Compound; System; Functional; Zero-point energy [eV]
gaseous WCl5(OSiMe3)⁻; doublet, anion of: pentachloro(trimethylsiloxo)tungsten; ωB97X-D3(BJ); 3.332